compound	system	method	remark	0 K thermochemical threshold energy [eV]
the gas-phase dissociative ionization e⁻ + Si(OH)2(OMe)2 → Si(OH)2(OMe)⁺ + OCH3 + 2 e⁻	-	r²SCAN-D4//ωB97X-D3(BJ)	not checked against measurements	11.56
the gas-phase dissociative ionization e⁻ + ZnH(OiPr) → ZnH⁺ + OiPr + 2 e⁻	-	r²SCAN-D4//ωB97X-D3(BJ)	not checked against measurements	11.73
reaction AcOH(g) + e⁻ → HOCO(g) + CH3⁻(g)	parent molecule: acetic acid	PBE0-D3(BJ)//ωB97X-D3(BJ)	not checked against measurements	4.06
gas-phase ion-pair formation e⁻ + Si(NH2)(OMe)3 → Si(OMe)3⁺ + NH2⁻ + e⁻	-	ωB97M-V//ωB97X-D3(BJ)	not checked against measurements	10.30
gas-phase dissociative ionization e⁻ + SeMeCl → SeMe + Cl⁺ + 2 e⁻	-	PBE0-D3(BJ)//ωB97X-D3(BJ)	not checked against measurements	15.63
the gas-phase dissociative electron attachment e⁻ + CCl2BrI → CCl2I⁻ + Br	-	ωB97M-V//ωB97X-D3(BJ)	not checked against measurements	0.03
gas-phase dissociative electron attachment e⁻ + SiH3(nPr) → SiH2(nPr) + H⁻	-	PBE0-D3(BJ)//ωB97X-D3(BJ)	not checked against measurements	3.14
gas-phase ion-pair formation e⁻ + InMe2(acac) → InMe2⁺ + acac⁻ + e⁻	acac: acetylacetonato	B2GP-PLYP-D3(BJ)//ωB97X-D3(BJ)	not checked against measurements	7.21
gas-phase dissociative electron attachment e⁻ + Ge(OEt)3 → Ge(OEt)2 + OEt⁻	-	B2GP-PLYP-D3(BJ)//ωB97X-D3(BJ)	not checked against measurements	-0.08
gas-phase electron-impact dissociative ionization e + RhBr(CO) → RhBr⁺ + CO + 2e	-	B2GP-PLYP-D3(BJ)//ωB97X-D3(BJ)	not checked against measurements	10.67
reaction Si(SiH3)Cl(g) + e⁻ → SiCl(g) + SiH3⁻(g)	-	PBE0-D3(BJ)//ωB97X-D3(BJ)	not checked against measurements	1.06
gas-phase ion-pair formation e⁻ + BCl2(SMe) → BCl2⁺ + SMe⁻ + e⁻	-	B2GP-PLYP-D3(BJ)//ωB97X-D3(BJ)	not checked against measurements	9.96